* YAs₃O₉ (Cc), conduction electrons: HSE06 + spin-orbit coupling Seebeck coefficient at 900 K (doping 1e+21 per cm³) -46 μV/K
* Tl₂PtCl₆ (Fm3̄m), p-type conduction: HSE06 + spin-orbit coupling Seebeck coefficient at 900 K (doping 1e+18 per cm³) 829 μV/K, Seebeck coefficient at 900 K (doping 1e+19 per cm³) 631 μV/K, Seebeck coefficient at 900 K (doping 1e+20 per cm³) 432 μV/K, Seebeck coefficient at 900 K (doping 1e+21 per cm³) 233 μV/K
* Mg₂Ir₅SiB₂ (P4/mbm), p-type conduction: HSE06 + spin-orbit coupling Seebeck coefficient at 900 K (doping 1e+21 per cm³) 5 μV/K
* Bi4Te3S3 (R3m), electrons: r²SCAN + spin-orbit coupling (remark: The undoped crystal's own electrons and holes change the coefficient by 10 μV/K or more up to 10¹⁹ per cm³ at 300 K, up to 10²⁰ at 600 K and up to 10²⁰ at 900 K, and the second set's often at heavier doping and lower temperature too. Those values, of which some even have their sign reversed, hang on the gap, and on giving electrons and holes the same relaxation time. r2SCAN usually makes a gap too narrow. HSE06 gives these bands a gap of 0.03 eV) Seebeck coefficient at 900 K (doping 1e+18 per cm³) -6 μV/K, Seebeck coefficient at 900 K (doping 1e+19 per cm³) -16 μV/K
* K2ThF6 (P-62m), holes: HSE06 + spin-orbit coupling (remark: The holes are so heavy that they may hop rather than move in bands, which the calculation assumes) Seebeck coefficient at 900 K (doping 1e+18 per cm³) 867 μV/K, Seebeck coefficient at 900 K (doping 1e+19 per cm³) 668 μV/K, Seebeck coefficient at 900 K (doping 1e+20 per cm³) 470 μV/K, Seebeck coefficient at 900 K (doping 1e+21 per cm³) 272 μV/K
* Ba₃Si₄P₆ (P2₁/m), p-type conduction: r²SCAN + spin-orbit coupling (remark: The undoped crystal's own electrons and holes change the coefficient by 10 μV/K or more up to 10¹⁹ per cm³ at 900 K, and the second set's often at heavier doping and lower temperature too. Those values hang on the gap, and on giving electrons and holes the same relaxation time. r2SCAN usually makes a gap too narrow. HSE06 gives these bands a gap of 1.08 eV) Seebeck coefficient at 900 K (doping 1e+18 per cm³) 19 μV/K
* K(HF)(H2PO4) (P21/c), electrons: r²SCAN + spin-orbit coupling Seebeck coefficient at 900 K (doping 1e+20 per cm³) -172 μV/K
* alpha-PbO₂ (Pbcn), conduction electrons: HSE06 + spin-orbit coupling Seebeck coefficient at 900 K (doping 1e+18 per cm³) -125 μV/K, Seebeck coefficient at 900 K (doping 1e+19 per cm³) -121 μV/K
* Cs2PbCl6 (Fm-3m), holes: HSE06 + spin-orbit coupling Seebeck coefficient at 900 K (doping 1e+18 per cm³) 891 μV/K, Seebeck coefficient at 900 K (doping 1e+19 per cm³) 693 μV/K, Seebeck coefficient at 900 K (doping 1e+20 per cm³) 494 μV/K, Seebeck coefficient at 900 K (doping 1e+21 per cm³) 298 μV/K
* 57R-SiC (R3m), conduction electrons: r²SCAN + spin-orbit coupling Seebeck coefficient at 900 K (doping 1e+18 per cm³) -610 μV/K, Seebeck coefficient at 900 K (doping 1e+19 per cm³) -414 μV/K, Seebeck coefficient at 900 K (doping 1e+20 per cm³) -232 μV/K, Seebeck coefficient at 900 K (doping 1e+21 per cm³) -102 μV/K
* Pd2Sb (Cmc21), holes: r²SCAN + spin-orbit coupling (remark: The undoped crystal's own electrons and holes change the coefficient by 10 μV/K or more up to 10²¹ per cm³ at 300 K, up to 10²¹ at 600 K and up to 10²¹ at 900 K, and the second set's often at heavier doping and lower temperature too. Those values, of which some even have their sign reversed, hang on the overlap, and on giving electrons and holes the same relaxation time. HSE06 gives these bands no gap) Seebeck coefficient at 900 K (doping 1e+18 per cm³) 8 μV/K, Seebeck coefficient at 900 K (doping 1e+19 per cm³) 8 μV/K, Seebeck coefficient at 900 K (doping 1e+20 per cm³) 8 μV/K
* CuSnSbSe3 (P21/m), electrons: r²SCAN + spin-orbit coupling (remark: The undoped crystal's own electrons and holes change the coefficient by 10 μV/K or more up to 10¹⁹ per cm³ at 600 K and up to 10²⁰ at 900 K, and the second set's often at heavier doping and lower temperature too. Those values hang on the gap, and on giving electrons and holes the same relaxation time. r2SCAN usually makes a gap too narrow. HSE06 gives these bands a gap of 0.66 eV) Seebeck coefficient at 900 K (doping 1e+18 per cm³) -38 μV/K
* Cs₃CdBr₅ (I4/mcm), conduction electrons: r²SCAN + spin-orbit coupling Seebeck coefficient at 900 K (doping 1e+21 per cm³) -26 μV/K
* anticotunnite Cs₂S, conduction electrons: HSE06 + spin-orbit coupling Seebeck coefficient at 900 K (doping 1e+18 per cm³) -503 μV/K, Seebeck coefficient at 900 K (doping 1e+19 per cm³) -309 μV/K, Seebeck coefficient at 900 K (doping 1e+20 per cm³) -147 μV/K
* Nb₃Ru₅B₂ (P4/mbm), conduction electrons: r²SCAN + spin-orbit coupling (remark: The undoped crystal's own electrons and holes change the coefficient by 10 μV/K or more up to 10²¹ per cm³ at 300 K, up to 10²¹ at 600 K and up to 10²¹ at 900 K, and the second set's often at heavier doping and lower temperature too. Those values, of which some even have their sign reversed, hang on the overlap, and on giving electrons and holes the same relaxation time. r2SCAN can close a real gap) Seebeck coefficient at 900 K (doping 1e+19 per cm³) 4 μV/K
* LuAlO₃ (Pnma), p-type conduction: HSE06 + spin-orbit coupling Seebeck coefficient at 900 K (doping 1e+18 per cm³) 811 μV/K, Seebeck coefficient at 900 K (doping 1e+19 per cm³) 613 μV/K, Seebeck coefficient at 900 K (doping 1e+20 per cm³) 416 μV/K, Seebeck coefficient at 900 K (doping 1e+21 per cm³) 228 μV/K
* Ag3SbSe4 (I-42m), holes: HSE06 + spin-orbit coupling Seebeck coefficient at 900 K (doping 1e+18 per cm³) -101 μV/K, Seebeck coefficient at 900 K (doping 1e+19 per cm³) 377 μV/K, Seebeck coefficient at 900 K (doping 1e+20 per cm³) 305 μV/K, Seebeck coefficient at 900 K (doping 1e+21 per cm³) 146 μV/K
* Sr₃In₄Pb (Cmcm), p-type conduction: r²SCAN + spin-orbit coupling (remark: The undoped crystal's own electrons and holes change the coefficient by 10 μV/K or more up to 10²⁰ per cm³ at 300 K, up to 10²¹ at 600 K and up to 10²¹ at 900 K, and the second set's often at heavier doping and lower temperature too. Those values hang on the overlap, and on giving electrons and holes the same relaxation time. r2SCAN can close a real gap. HSE06 gives these bands no gap) Seebeck coefficient at 900 K (doping 1e+18 per cm³) 3 μV/K, Seebeck coefficient at 900 K (doping 1e+19 per cm³) 4 μV/K, Seebeck coefficient at 900 K (doping 1e+20 per cm³) 6 μV/K
* Hf₂CuGe₄ (Cmcm), p-type conduction: r²SCAN + spin-orbit coupling (remark: The undoped crystal's own electrons and holes change the coefficient by 10 μV/K or more up to 10²¹ per cm³ at 300 K, up to 10²¹ at 600 K and up to 10²¹ at 900 K, and the second set's often at heavier doping and lower temperature too. Those values hang on the overlap, and on giving electrons and holes the same relaxation time) Seebeck coefficient at 900 K (doping 1e+18 per cm³) 12 μV/K, Seebeck coefficient at 900 K (doping 1e+19 per cm³) 12 μV/K, Seebeck coefficient at 900 K (doping 1e+21 per cm³) 9 μV/K
* AgCuCdSnSe4 (I-4), holes: HSE06 + spin-orbit coupling Seebeck coefficient at 900 K (doping 1e+18 per cm³) -15 μV/K, Seebeck coefficient at 900 K (doping 1e+19 per cm³) 456 μV/K, Seebeck coefficient at 900 K (doping 1e+20 per cm³) 295 μV/K, Seebeck coefficient at 900 K (doping 1e+21 per cm³) 138 μV/K
* ZrGeTe (P4/nmm), conduction electrons: HSE06 + spin-orbit coupling Seebeck coefficient at 900 K (doping 1e+18 per cm³) 2 μV/K, Seebeck coefficient at 900 K (doping 1e+19 per cm³) 2 μV/K, Seebeck coefficient at 900 K (doping 1e+20 per cm³) 2 μV/K
* Ba2LaSnS5 (Cmc21), holes: HSE06 + spin-orbit coupling Seebeck coefficient at 900 K (doping 1e+21 per cm³) -5 μV/K
* BaCaO2 (Pnma), electrons: HSE06 + spin-orbit coupling Seebeck coefficient at 900 K (doping 1e+18 per cm³) -609 μV/K, Seebeck coefficient at 900 K (doping 1e+19 per cm³) -411 μV/K, Seebeck coefficient at 900 K (doping 1e+20 per cm³) -224 μV/K, Seebeck coefficient at 900 K (doping 1e+21 per cm³) -96 μV/K
* SrO₂ (I4/mmm), conduction electrons: HSE06 + spin-orbit coupling Seebeck coefficient at 900 K (doping 1e+18 per cm³) -590 μV/K, Seebeck coefficient at 900 K (doping 1e+19 per cm³) -393 μV/K, Seebeck coefficient at 900 K (doping 1e+20 per cm³) -204 μV/K, Seebeck coefficient at 900 K (doping 1e+21 per cm³) -97 μV/K
* As₂Te₂Se (R3̄m), p-type conduction: r²SCAN + spin-orbit coupling (remark: The undoped crystal's own electrons and holes change the coefficient by 10 μV/K or more up to 10¹⁸ per cm³ at 600 K and up to 10¹⁹ at 900 K, and the second set's often at heavier doping and lower temperature too. Those values, of which some even have their sign reversed, hang on the gap, and on giving electrons and holes the same relaxation time. r2SCAN usually makes a gap too narrow. HSE06 gives these bands a gap of 0.61 eV) Seebeck coefficient at 900 K (doping 1e+18 per cm³) -40 μV/K
* Hg₅Te₄S (R3m), p-type conduction: r²SCAN + spin-orbit coupling (remark: The undoped crystal's own electrons and holes change the coefficient by 10 μV/K or more up to 10¹⁹ per cm³ at 300 K, up to 10²⁰ at 600 K and up to 10²⁰ at 900 K, and the second set's often at heavier doping and lower temperature too. Those values, of which some even have their sign reversed, hang on the gap, and on giving electrons and holes the same relaxation time. r2SCAN usually makes a gap too narrow) Seebeck coefficient at 900 K (doping 1e+18 per cm³) -2 μV/K
* Y₂WO₆ (P2₁2₁2₁), p-type conduction: r²SCAN + spin-orbit coupling (remark: The holes are so heavy that they may hop rather than move in bands, which the calculation assumes) Seebeck coefficient at 900 K (doping 1e+18 per cm³) 818 μV/K, Seebeck coefficient at 900 K (doping 1e+19 per cm³) 620 μV/K, Seebeck coefficient at 900 K (doping 1e+20 per cm³) 422 μV/K, Seebeck coefficient at 900 K (doping 1e+21 per cm³) 227 μV/K
* Bi6GeTe10 (R-3m), holes: HSE06 + spin-orbit coupling Seebeck coefficient at 900 K (doping 1e+18 per cm³) -8 μV/K
* Sr₂SnS₃F₂ (Pnma), conduction electrons: r²SCAN + spin-orbit coupling Seebeck coefficient at 900 K (doping 1e+18 per cm³) -634 μV/K, Seebeck coefficient at 900 K (doping 1e+19 per cm³) -436 μV/K, Seebeck coefficient at 900 K (doping 1e+20 per cm³) -245 μV/K, Seebeck coefficient at 900 K (doping 1e+21 per cm³) -89 μV/K
* Bi₂Cu₂O₂TeS (P4mm), p-type conduction: r²SCAN + spin-orbit coupling (remark: The undoped crystal's own electrons and holes change the coefficient by 10 μV/K or more up to 10²⁰ per cm³ at 300 K, up to 10²⁰ at 600 K and up to 10²¹ at 900 K, and the second set's often at heavier doping and lower temperature too. Those values hang on the gap, and on giving electrons and holes the same relaxation time. r2SCAN usually makes a gap too narrow. HSE06 gives these bands a gap of 0.27 eV) Seebeck coefficient at 900 K (doping 1e+18 per cm³) 6 μV/K
* ZnHfN₂ (I4₁/amd), conduction electrons: HSE06 + spin-orbit coupling Seebeck coefficient at 900 K (doping 1e+18 per cm³) -566 μV/K, Seebeck coefficient at 900 K (doping 1e+19 per cm³) -370 μV/K, Seebeck coefficient at 900 K (doping 1e+20 per cm³) -188 μV/K, Seebeck coefficient at 900 K (doping 1e+21 per cm³) -72 μV/K
* ScRhSi2 (Pnma), holes: r²SCAN + spin-orbit coupling (remark: The undoped crystal's own electrons and holes change the coefficient by 10 μV/K or more up to 10²¹ per cm³ at 300 K, up to 10²¹ at 600 K and up to 10²¹ at 900 K, and the second set's often at heavier doping and lower temperature too. Those values hang on the overlap, and on giving electrons and holes the same relaxation time. HSE06 gives these bands no gap) Seebeck coefficient at 900 K (doping 1e+21 per cm³) 9 μV/K